Calculated properties

formula & system & theory & remark & result \\
\hline
Ar at the Σ5 (001) twist GB in bcc Mo & one solute atom per 0.99 nm² & PBEsol & only its sign in r2SCAN was checked against measurements & Rice-Wang change in the work of separation per solute atom (negative if embrittling) (solute left where the cleavage finds it) -6.10 eV \\
gaseous Ni(CH3CH(CH3)O)(tmeda)Cl & tmeda: tetramethylethylenediamine & PW6B95-D3(BJ)//ωB97X-D3(BJ) & - & energy of the singlet relative to the triplet 33.3 kJ/mol \\
C_i near the a-Al$_2$O$_3$/a-InGaZn$_4$O$_7$ interface & 5.5 Å into the amorphous Al2O3 from interface 2, bonded to 1 Al + 2 O at charge +2 & HSE06 & one site in one model & net spin moment (charge state +2) 0.00 μB; length of the C atom's shortest bond, to O (charge state +2) 1.226 Å; intrinsic atomic orbital (IAO) charge of the C atom (charge state +2) 0.29 e \\
the reaction H2* → 2 H* on Ru(0001) precovered with 6.9 Cl per nm² & 1.02 nm² cell & RPBE//rev-vdW-DF2 & not checked against measurements & reaction energy (each species adsorbed separately) -0.22 eV \\
Si(100)-2×1 surface saturated with H–Si–Si–OH dimers, all oriented the same way within a row & surface Si atom (bonded to 2 Si, and to N and Co of the adsorbate; 1.5 Å below the adsorbate-free surface's top heavy atom) beside reacted Co(CO)3(NO) (turned into C3HCoNO4 (with H from the slab, on Si)), coverage 0.85 per nm² & PBEsol ΔSCF on r2SCAN+rVV10 geometries & its lab check passed, but had no case like this; the surface is metastable, as it has a lower form; other products may be lower & core-level Si 2p3/2 binding energy (from the vacuum level of the adsorbate-free surface, calibrated to one measured line) 104.56 eV; core-level Si 2p3/2 binding-energy shift (relative to the substrate's own line) 0.85 eV \\
Ti at the Σ9 (114)[1-10] symmetric tilt grain boundary in fcc Rh & substituting for Rh, 0.82 solute atoms per nm² & r2SCAN + Landauer transport & this method missed its lab check on pure metals' clean boundaries; may not be converged & specific resistance added to the clean boundary's 0.041 fΩ m²; specific resistance 0.450 fΩ m²; mean electron reflection probability 51.7 %; Landauer conductance per area 1.147 ×10¹⁵ S/m² \\
gaseous ScH(OMe)2 & name: hydridodimethoxoscandium & G0W0@ωB97X-D3(BJ)//ωB97X-D3(BJ) & not checked against measurements & binding energy of occupied level 1 (counted from the highest, with levels of like energy grouped) 9.4 eV; binding energy of occupied level 2 (counted from the highest, with levels of like energy grouped) 10.6 eV; binding energy of occupied level 3 (counted from the highest, with levels of like energy grouped) 10.8 eV; binding energy of occupied level 4 (counted from the highest, with levels of like energy grouped) 14.9 eV; binding energy of occupied level 5 (counted from the highest, with levels of like energy grouped) 15.4 eV; binding energy of occupied level 6 (counted from the highest, with levels of like energy grouped) 15.4 eV \\
GaP & substitutional Sn on the P site ($\mathrm{Sn_{P}}$), charge +1, spin 1, about C3v symmetry, nucleus: Ga with 3 P at 2.32 to 2.34 Å and 1 Sn at 2.64 Å, 2.64 Å from the atom with the most spin, mean of 3 alike & r2SCAN on HSE06 geometries & the ground state is unsure & net spin on the atom (in its Voronoi cell) 0.134 electrons \\
amorphous InZnO_x (In/Zn = 1/2) & O atom (bonded to 1 In and 3 Zn; 2.34 Å from the defect) at an O vacancy holding one H (charge +1; as H on metal; the missing O was bonded to 5 Zn; nearest metals Zn at 1.9 Å, Zn at 2.0 Å, Zn at 2.1 Å, Zn at 2.4 Å and Zn at 2.5 Å) & r2SCAN & not checked against measurements; a learned potential made the glass; without the cell's charged background, about 0.2 eV higher per unit of positive charge; with the core hole its sign may differ & initial-state O 1s binding-energy shift (relative to its element's mean in the defect-free film) -0.23 eV; initial-state O 1s binding-energy shift (relative to the same atom without the defect) -0.03 eV \\
SiO$_2$/GaN (polar faces) & Ga atom (bonded to 2 O at 1.78 to 1.95 Å and 2 N at 1.92 to 1.93 Å; 2.0 Å from the defect's centre; 0.7 Å into the GaN from the interface at the Ga face (0001) of GaN) at an N vacancy (charge -1; 1.3 Å into the GaN from the interface at the Ga face (0001) of GaN) in a stack & HSE06 & one small model of the interface; atoms move off their sites & intrinsic-atomic-orbital (IAO) charge of Ga (ground state) 0.99 e \\
CO adsorbed on hydroxylated α-Al$_2$O$_3$(0001), with 5.1 terminal OH and 5.1 bridging OH per nm² & coverage 0.73 per nm², intact & ωB97M-V//r2SCAN+rVV10 & not checked against measurements & adsorption energy (negative if bound) -0.24 eV \\
borosilicate glass B-O scission by HF (aqueous, cluster model B(OH)F-OSi(OH)$_3$) & 3 further explicit waters, etchant at 1 mol/L, associative path & LC-ωPBE-D3(BJ)/SMD//B3LYP-D4 & this method missed its lab check & Gibbs energy of the reactant complex relative to the separated reactants (25 °C) 14.5 kJ/mol; Gibbs energy of the product complex relative to the separated reactants (25 °C) -10.0 kJ/mol \\
fluorinated β-Ga$_2$O$_3$(010) with surface densities of 2.9 nm⁻² terminal F and 8.7 nm⁻² bridging F & etch step HCl(g) → Cl (on 1 Ga) + H (on 1 O) (HCl splitting its H-Cl bond, starting over Ga and O), 1.37 nm² cell & RPBE//r2SCAN+rVV10 & not checked against measurements; the surface is metastable, as it has a lower form & adsorption energy before reaction (negative if bound) -0.01 eV; reaction energy (from the separated reactants to the product) 0.08 eV; energy of the same dissociation (from the separated reactants to its lowest product found, which may be bonded otherwise than in the equation) -0.37 eV \\
In-Ga-Zn oxide (amorphous, 1:4:1 metal atomic ratio) & O atom (neighbours Ga at 1.84 Å (which has 4 O), Ga at 1.88 Å (3 O), Ga at 2.12 Å (5 O); 2.75 Å from the defect) at an O vacancy with one H 2.2 Å away (charge 0; as H on metal; the missing O was bonded to 3 Ga; the metals nearest to the vacant site are Ga at 1.6 Å, Ga at 1.7 Å, Ga at 2.4 Å, Ga at 3.7 Å and Ga at 3.7 Å) & HSE06 on r2SCAN geometries & not checked against measurements; a learned potential made the glass; this form is never the stable one in HSE06 & isotropic ¹⁷O hyperfine coupling -30.3 MHz; principal ¹⁷O hyperfine value (smallest in size) -20.5 MHz; principal ¹⁷O hyperfine value (middle in size) -20.8 MHz; principal ¹⁷O hyperfine value (largest in size) -49.5 MHz \\
amorphous GaZnO_x (Ga/Zn = 1/1) & Ga atom (bonded to 4 O at 1.81 to 1.92 Å) (the 4th highest in coupling of 6 such), defect-free, quenched sample 3 & LAK on r2SCAN geometries & such values missed their lab check; a learned potential made the glass & quadrupole coupling C_Q of ⁷¹Ga -16.5 MHz \\
cubic BN (F-43m) with Sn on 6.25% of the B sites (5.3×10²¹ cm⁻³) & periodic array of neutral dopants, at the undoped r2SCAN lattice, no spin-orbit coupling & TASK on r2SCAN geometries & not checked against measurements; the Fermi level is uncertain & Fermi level above the conduction band edge 1.022 eV \\